Task: estimate the ωB97X-D3(BJ) result for gaseous Sn(dmamp)⁻ (triplet, rearranged, anion of: (1-dimethylamino-2-methyl-2-propoxo)tin).
Answer: Hirshfeld charge on Sn -0.46 e and Hirshfeld atomic spin population of tin 1.79

Task: estimate the detailed balance with unit sticking on r2SCAN+rVV10//rev-vdW-DF2 result for CH3OH adsorbed on N-terminated ε-TaN(10-11) (remark: the same calculation in rev-vdW-DF2 missed its lab check on binding energies).
Answer: log10 of the desorption rate constant in s⁻¹ at 200 °C -0.6, log10 of the desorption rate constant in s⁻¹ at 300 °C 2.3 and log10 of the desorption rate constant in s⁻¹ at 400 °C 4.3

Task: estimate the transition-state theory on optB88-vdW//r2SCAN+rVV10 (no better than guessing on published processes) result for the initial uptake of tricarbonyl(trimethylenemethane)ruthenium after the inhibitor trimethoxy(propyl)silane (100 Pa; a layer with a one-molecule gap in each cell wherever it stays) on Ru(0001) (bare) versus SiOCH, represented by methylated amorphous SiO2 with 2.8 Si–CH3 and 1.4 OH per nm² (precursor at 10 Pa) (remark: r2SCAN+rVV10 missed its lab check on sticking probabilities; first steps on ideal surfaces, not a film's selectivity; one patch of a glass that a learned potential made; the slab may have a lower form; this approach missed its lab check on selectivity; uptake on Ru(0001) may be too high; uptake on SiOCH may be too low).
Answer: log10 of the uptake selectivity for Ru(0001) over SiOCH (ratio of rates) at 150 °C 8.2

Q: What does ωB97X-D3(BJ) give for the transition state of the gas-phase protolysis Pt(CH3)2(cod) + HCl → Pt(CH3)(cod)Cl + CH4 (singlet path; cod: 1,5-cyclooctadiene)?
A: The interatomic distance R(H-C) of the incipient bond is 1.37 angstrom and the Mayer bond order (MBO) of the H–C bond being formed is 0.43.